Simulation summary

non-crystalline In-Zn oxide of metal composition In:Zn = 2:1, O atom (neighbours In at 2.14 Å (which has 4 O), In at 2.16 Å (5 O), In at 2.24 Å (5 O), In at 2.43 Å (6 O); 3.0 Å from the defect) at an O vacancy (charge +1; the missing O was bonded to 3 In; nearest metals In at 1.8 Å, In at 2.3 Å, In at 3.4 Å, In at 3.6 Å and In at 3.7 Å) | HSE06 on r2SCAN geometries (remark: not checked against measurements; a learned potential made the glass; it may ionize in a larger cell; this form is never the stable one in HSE06) | isotropic ¹⁷O hyperfine constant a_iso -65.1 MHz | ¹⁷O hyperfine tensor eigenvalue closest to zero -52.6 MHz | intermediate-magnitude principal value of the ¹⁷O hyperfine tensor -53.0 MHz | ¹⁷O hyperfine principal value (largest in magnitude) -89.5 MHz
aqueous cleavage of the Ge-Ge bond of Ge(OGeH3)3-GeH3 (a cluster model of germanium under its native oxide) by OH⁻, 3 further explicit waters, etchant at 1 mol/L, associative path | PBE0-D3(BJ)/SMD//B3LYP-D4 (remark: this method missed its lab check) | ΔGPC relative to isolated reactants (T = 25 °C) 11.4 kJ mol⁻¹
loss of one H atom from adsorbed PH3 to the Ir(111) surface, leaving PH2* and H* | r2SCAN+rVV10//rev-vdW-DF2 (remark: not checked against measurements) | surface reaction energy ΔE, each adsorbate in its own cell -0.91 eV
cubic Y2O3 in Ia-3, C on Y's site, on the 24d site with 6 O neighbours at a mean 2.28 Å | HSE06 (remark: a charge may not be stable; this method missed its lab check on levels) | zero-phonon energy for hole capture at a centre of charge -2 5.20 eV | structural relaxation energy after a defect of charge -2 captures a hole 1.51 eV | mean phonon energy Eph for capture of a hole by the -2 charge state 100 meV | Huang–Rhys factor S (lower bound, hole capture, q = -2) 15.2 | classical activation energy for non-radiative capture of a hole by the defect with charge -2 2.26 eV | luminescence band maximum for radiative capture of a hole by the defect with charge -2 3.69 eV
two-atom system of uncharged Br and Kr in free space, lowest electronic state found, head-on collision, by centre-of-mass energy | scalar-relativistic PBE0 (remark: not checked against measurements) | minimum interatomic separation R_min in a collision at 1000 eV 0.620 Å | minimum interatomic separation R_min in a collision at 3000 eV 0.4348 Å
am-InGaZnO4, Zn atom (with a share of the trapped electrons; neighbours O at 2.01, 2.02, 2.20 and 2.35 Å; nearest metal Zn at 2.38 Å; 4.31 Å from the defect) at interstitial H (charge -1; as a hydroxyl; nearest metals Zn at 2.5 Å, Ga at 2.7 Å, Zn at 2.7 Å, In at 2.8 Å and Zn at 2.8 Å) | HSE06 ΔSCF on r2SCAN geometries (remark: not checked against measurements; a learned potential made the glass; metals trap two of the electrons, and in HSE06 such forms are almost never as stable as charge +1; includes a lasting rearrangement of the glass; without the cell's charged background, about 0.2 eV higher per unit of positive charge) | Zn 2p XPS binding energy shift vs. the mean over Zn atoms in the defect-free film -0.01 eV
a-In–Ga–Zn–O with cation ratio In:Ga:Zn = 1:3:2, O atom (neighbours Ga at 1.80 Å (which has 4 O), Zn at 1.96 Å (4 O), Zn at 2.00 Å (4 O)), defect-free, quenched sample 4, 1 eV broadening, energy scale calibrated to ZnO's measured peak | r2SCAN with a full core hole (remark: not checked against measurements; a learned potential made the glass) | absolute height of the 1st of 4 peaks in the oxygen K-edge absorption spectrum 1.14 Mb | cross section at the 2nd of 4 maxima in the O K-edge NEXAFS 0.45 Mb | oxygen K-edge X-ray absorption cross section at peak 3 of 4 0.52 Mb | O K-edge XAS intensity at the top of peak 4 of 4 (as a cross section) 0.37 Mb
gas-phase reaction SiH3(NsBu2) + HF → SiH3F + HNsBu2 | transition-state theory on CCSD(T)//PBE0-D3(BJ) (remark: not checked against measurements; the barrier from the reactants' complex may be much higher) | log10 of the reaction frequency per molecule (s⁻¹) in 100 Pa of co-reactant at 200 °C -0.1 | log10 of the reaction frequency per molecule (s⁻¹) in 100 Pa of co-reactant at 300 °C 0.2 | log10 of the reaction frequency per molecule (s⁻¹) in 100 Pa of co-reactant at 400 °C 0.5